Simulation summary

Q: What does B3LYP-D4/C-PCM with 12 explicit outer waters give for aqueous [ScBr(H2O)5]²⁺ (octahedral, singlet) (remark: a species may have a lower form)?
A: The mean Sc–Br bond distance is 2.655 Å, the mean Sc–O(aqua) distance is 2.132 Å, the n$_{HB}$ donated to outer-shell waters is 10 and the no. of H-bonds accepted from outer H₂O is 3.